Simulation summary

Compound & Space group & System & Theory & WF [eV] \\
\hline
Cu$_5$Zn$_2$ & R$\bar{3}$m & (11$\bar{2}$0) facet, 6.6 Å slab & r2SCAN meta-GGA & 4.32 \\